Task: estimate the r²SCAN result for TaFeSr<sub>2</sub>O<sub>6</sub> (P4/mmm) ((001) plane strained biaxially by +3%).
Answer: out-of-plane strain normal to (001) -2.037 %

Q: What does PBEsol give for AlPu<sub>3</sub> (P4mm) ((001) plane strained biaxially by +2.4%)?
A: The out-of-plane strain normal to (001) is -4.180 %.

Task: estimate the HSE06 result for CdHg2ZnTe4 (I-4) (+0.8% biaxial strain in the (001) plane).
Answer: out-of-plane strain normal to (001) -1.001 %

Q: What does r²SCAN give for ordered Ta<sub>0.5</sub>Nb<sub>0.5</sub>Rh<sub>3</sub> (P4/mmm) ((001) plane strained biaxially by -1.5%)?
A: The out-of-plane strain normal to (001) is 1.365 %.

Task: estimate the HSE06 result for ordered CaMgSi<sub>0.75</sub>Ge<sub>0.25</sub> (I4mm) ((001) plane strained biaxially by +0.5%).
Answer: out-of-plane strain normal to (001) -0.327 %

Q: What does r²SCAN give for Ni<sub>3</sub>VSe<sub>4</sub> (P-42m) ((001) plane strained biaxially by +2%)?
A: The out-of-plane strain normal to (001) is -1.208 %.

Q: What does PBEsol give for Fe2CrCSn (P4/mmm) (-1% biaxial strain in the (001) plane)?
A: The out-of-plane strain normal to (001) is 0.484 %.

Q: What does PBEsol give for CoRuSc<sub>4</sub> (P4/mmm) ((001) plane strained biaxially by +0.5%)?
A: The out-of-plane strain normal to (001) is -0.540 %.

Task: estimate the r²SCAN result for PtRu<sub>2</sub>Zr<sub>3</sub> (P4/mmm) ((001) plane strained biaxially by +2%).
Answer: out-of-plane strain normal to (001) -2.761 %